Computed values

trigonal RuIrTeO₆ (P312) was studied in r2SCAN+rVV10, where its ρ_calc equals 8.79 g/cm^3, its energy above the convex hull of competing phases equals 215 meV atom⁻¹, its cohesive energy Ec equals 4.67 eV per atom and its D(EF) equals 0.25 per eV per atom.
Within r²SCAN, hexagonal In₂Al₃N₅ (P6₃mc) is found to have a ρ_calc of 5.10 g/cm^3 and a cohesive energy Ec of 4.84 eV per atom.
Within r2SCAN+rVV10, monoclinic Ti₂SnO₅ (C2/m) is found to have a ρ_calc of 4.84 g/cm^3, an energy above the convex hull of competing phases of 132 meV atom⁻¹ and a cohesive energy Ec of 6.21 eV per atom.
Within r²SCAN, Ti13Mn5Cu6O4 (R-3m) is found to have a ρ_calc of 6.14 g/cm^3, an energy above the convex hull of competing phases of 11 meV atom⁻¹, a cohesive energy Ec of 4.93 eV per atom and a D(EF) of 0.73 per eV per atom.
Within r²SCAN, cubic Ti₃VFe₄Sb₄ (P4̄3m) is found to have a ρ_calc of 7.07 g/cm^3, an energy above the convex hull of competing phases of 36 meV atom⁻¹, a cohesive energy Ec of 4.27 eV per atom and a D(EF) of 0.50 per eV per atom.
Within r²SCAN, BaMo2O6 (P-1) is found to have a ρ_calc of 5.37 g/cm^3, an energy above the convex hull of competing phases of 68 meV atom⁻¹, a cohesive energy Ec of 5.85 eV per atom and a D(EF) of 0.12 per eV per atom.
tetragonal Sc₄InN₅ (P4/nmm) was studied in r²SCAN, where its ρ_calc equals 5.21 g/cm^3, its energy above the convex hull of competing phases equals 41 meV atom⁻¹ and its cohesive energy Ec equals 5.97 eV per atom.
Within r²SCAN, tetragonal Mn₄SiSe₂ (I4/mmm) is found to have a ρ_calc of 4.53 g/cm^3, an energy above the convex hull of competing phases of 127 meV atom⁻¹ and a cohesive energy Ec of 3.79 eV per atom.
rhombohedral Fe₃RhSi₄ (R3) was studied in r²SCAN, where its ρ_calc equals 6.91 g/cm^3, its energy above the convex hull of competing phases equals 30 meV atom⁻¹, its cohesive energy Ec equals 5.15 eV per atom and its D(EF) equals 0.46 per eV per atom.
monoclinic GeReTeS₂ (P2₁/c) was studied in vdW-DF-cx, where its ρ_calc equals 6.90 g/cm^3 and its energy above the convex hull of competing phases equals 158 meV atom⁻¹.
tetragonal BaSrNi₂O₄ (I4/mmm) was studied in r²SCAN, where its ρ_calc equals 6.06 g/cm^3, its energy above the convex hull of competing phases equals 164 meV atom⁻¹, its cohesive energy Ec equals 4.98 eV per atom and its D(EF) equals 0.27 per eV per atom.
Within r2SCAN+rVV10, Mg2O(CN2) (P4/mmm) is found to have a ρ_calc of 2.28 g/cm^3, an energy above the convex hull of competing phases of 217 meV atom⁻¹ and a cohesive energy Ec of 5.28 eV per atom.
Within r2SCAN+U+rVV10, hexagonal Ni₂Mo₃O₈ (P6₃mc) is found to have a ρ_calc of 6.29 g/cm^3 and an energy above the convex hull of competing phases of 130 meV atom⁻¹.
cubic Cu₃WO₆ (Pa3̄) was studied in r2SCAN+U, where its ρ_calc equals 6.68 g/cm^3 and its energy above the convex hull of competing phases equals 35 meV atom⁻¹. In experiments on Cu3WO6 (Pa-3), the density is 6620 kg/m³.
Within r²SCAN, AuSn5Ge (Pm) is found to have a ρ_calc of 6.85 g/cm^3, an energy above the convex hull of competing phases of 40 meV atom⁻¹, a cohesive energy Ec of 3.37 eV per atom and a D(EF) of 0.16 per eV per atom.
rhombohedral SrFe₄V₂O₁₂ (R3̄) was studied in r2SCAN+U, where its ρ_calc equals 4.58 g/cm^3 and its energy above the convex hull of competing phases equals 10 meV atom⁻¹.
SrLa3SbSe4 (P4/nmm) was studied in r²SCAN, where its ρ_calc equals 5.95 g/cm^3, its energy above the convex hull of competing phases equals 79 meV atom⁻¹, its cohesive energy Ec equals 5.01 eV per atom and its D(EF) equals 0.28 per eV per atom.
Within r²SCAN, cubic Tc₃Mn₂C (P4₁32) is found to have a ρ_calc of 9.20 g/cm^3, an energy above the convex hull of competing phases of -30 meV atom⁻¹, a cohesive energy Ec of 5.56 eV per atom and a D(EF) of 0.67 per eV per atom.
orthorhombic Ge₃O₅ (Pmn2₁) was studied in r²SCAN, where its ρ_calc equals 5.58 g/cm^3, its energy above the convex hull of competing phases equals 54 meV atom⁻¹ and its cohesive energy Ec equals 4.88 eV per atom.
rhombohedral GdBrCl (R3m) was studied in r2SCAN+rVV10, where its ρ_calc equals 5.42 g/cm^3, its energy above the convex hull of competing phases equals 4 meV atom⁻¹ and its cohesive energy Ec equals 4.56 eV per atom.
Within r2SCAN+rVV10, monoclinic CuSnO₃ (P2₁/c) is found to have a ρ_calc of 6.70 g/cm^3, an energy above the convex hull of competing phases of 43 meV atom⁻¹ and a cohesive energy Ec of 4.68 eV per atom.
Within r2SCAN+rVV10, monoclinic InZrSbO₆ (P2₁) is found to have a ρ_calc of 6.33 g/cm^3, an energy above the convex hull of competing phases of 37 meV atom⁻¹ and a cohesive energy Ec of 5.59 eV per atom.
triclinic NbWTe₄ (P1̄) was studied in r²SCAN, where its ρ_calc equals 8.04 g/cm^3, its cohesive energy Ec equals 4.22 eV per atom and its D(EF) equals 0.445 per eV per atom.
monoclinic Ga₂RuO₅ (P2/m) was studied in r²SCAN, where its ρ_calc equals 6.33 g/cm^3, its energy above the convex hull of competing phases equals 36 meV atom⁻¹, its cohesive energy Ec equals 4.99 eV per atom and its D(EF) equals 0.15 per eV per atom.
Within r²SCAN, tetragonal TiTaFe₄SnGe (P4/mmm) is found to have a ρ_calc of 9.82 g/cm^3, an energy above the convex hull of competing phases of 127 meV atom⁻¹, a cohesive energy Ec of 4.91 eV per atom and a D(EF) of 0.50 per eV per atom.
hexagonal CsTi₃Te₃ (P6₃/m) was studied in r²SCAN, where its ρ_calc equals 4.87 g/cm^3, its energy above the convex hull of competing phases equals -38 meV atom⁻¹, its cohesive energy Ec equals 4.02 eV per atom and its D(EF) equals 0.31 per eV per atom.
Within r²SCAN, tetragonal Cu₂Mg₂O₃ (I4₁/amd) is found to have a ρ_calc of 4.20 g/cm^3, an energy above the convex hull of competing phases of 249 meV atom⁻¹ and a cohesive energy Ec of 4.49 eV per atom.
Within r²SCAN, ZnAuF3 (P-1) is found to have a ρ_calc of 8.05 g/cm^3, an energy above the convex hull of competing phases of 51 meV atom⁻¹, a cohesive energy Ec of 3.33 eV per atom and a D(EF) of 0.05 per eV per atom.
monoclinic Cu₄VO₄ (P2₁/m) was studied in r2SCAN+U, where its ρ_calc equals 6.15 g/cm^3 and its energy above the convex hull of competing phases equals 42 meV atom⁻¹.
tetragonal MgMnScO₄ (P4/nmm) was studied in r2SCAN+U, where its ρ_calc equals 4.13 g/cm^3, its energy above the convex hull of competing phases equals 214 meV atom⁻¹ and its D(EF) equals 0.10 per eV per atom.
ScInSb2 (Pc) (no spin) was studied in r2SCAN+rVV10, where its ρ_calc equals 5.70 g/cm^3, its cohesive energy Ec equals 3.73 eV per atom and its D(EF) equals 0.144 per eV per atom.
triclinic Y₂SbO₅ (P1) was studied in r2SCAN+rVV10, where its ρ_calc equals 5.78 g/cm^3, its energy above the convex hull of competing phases equals 70 meV atom⁻¹ and its cohesive energy Ec equals 6.29 eV per atom.